Simulation summary

Crystal & System & Method & Remark & Br 3d5/2 binding energy shift relative to Br bonded to Hf in gas-phase HfBr₄ [eV] \\
\hline
amorphous Si₃N₄ surface with 4.3 NH₂ and 4.3 NH groups per nm² & Br atom (bonded to Si of the surface; accepting an H bond from N) of reacted HfBr4 (split into Br3Hf (on N) and Br (on Si)), 0.86 nm⁻² coverage & PBEsol ΔSCF on r2SCAN+rVV10 geometries & not checked against measurements; one small patch, and a learned potential made the glass; the surface is metastable, as it has a lower form; other products may be lower & -2.77 \\